DFT results

Task: estimate the r²SCAN+rVV10 result for the reaction O-Ga(NMe2)2* + NH3 → O-Ga(NH2)(NMe2)* + HNMe2 (co-reactant's ligand exchange; following O-H* + Ga(NMe2)3 → O-Ga(NMe2)2* + HNMe2; the grafted Ga is bonded to one O and one OH of the surface) on α-cristobalite SiO$_2$(101) surface with 4.9 single silanol groups/nm² (A$_{cell}$ = 1.63 nm²) (remark: the saddle covers only a later part of the step; charges from the smooth valence density).
Answer: effective Bader charge at the TS geometry of the O atom taking part in the reaction -1.53 e and effective Bader charge at the TS geometry of the Ga atom taking part in the reaction 1.74 e

Q: What does r²SCAN+rVV10 give for the reaction O-H* + BCl3 → O-BCl2* + HCl (first ligand exchange) on hydroxylated monoclinic HfO2(-111), with 2.3 terminal OH, 2.3 bridging OH and 2.3 H2O per nm² (1.31 nm² cell) (remark: other bonds change too; charges from the smooth valence density)?
A: The effective Bader charge at the TS geometry of the O atom taking part in the reaction is -1.51 e, the effective Bader charge at the TS geometry of the H atom taking part in the reaction is 0.67 e, the effective Bader charge at the TS geometry of the B atom taking part in the reaction is 2.19 e and the effective Bader charge at the TS geometry of the Cl atom taking part in the reaction is -0.70 e.

Task: estimate the r²SCAN+rVV10 result for the reaction O-H* + O-ZnCl* → (O)2Zn* + HCl (later ligand exchange; following O-H* + ZnCl2 → O-ZnCl* + HCl; the grafted Zn is bonded to one O and one OH of the surface) on hydroxylated w-ZnO(0001) with 5.6 bridging OH nm⁻² (A$_{cell}$ = 1.08 nm²) (remark: the polar slab has an unscreened field; the saddle may be that of another motion; charges from the smooth valence density).
Answer: effective Bader charge at the TS geometry of the O atom taking part in the reaction -1.15 e, effective Bader charge at the TS geometry of the H atom taking part in the reaction 0.32 e and effective Bader charge at the TS geometry of the Cl atom taking part in the reaction -0.29 e